formula  space group  system  theory  electron effective mass m* [m_e]
AgGaP2Se6  P-31c  -1% biaxial strain in the (0001) plane  rev-vdW-DF2  0.17